LiGaS2 (space group I-42d), (211) surface by r2SCAN+rVV10 -> E<sub>surf</sub> 0.81 J/m^2
tetragonal Ta<sub>7</sub>Mo<sub>5</sub> (space group P4/mmm), (106) surface by DFT (r2SCAN) -> E<sub>surf</sub> 2.82 J/m^2